Calculations on V<sub>N</sub><sup>0</sup> (next to 3 Nb and 3 Zr) in Hf<sub>2</sub>Zr<sub>2</sub>NbN<sub>5</sub> (R3m) (40-atom cell) with r2SCAN yield a density of states within about 0.4 eV of the Fermi level of 0.326 states/eV per atom. With LAK, we obtain for V<sub>Ti</sub><sup>0</sup> in TiMoSi<sub>4</sub> (P2/c) (24-atom cell) a density of states within about 0.4 eV of the Fermi level of 0.331 states/eV per atom.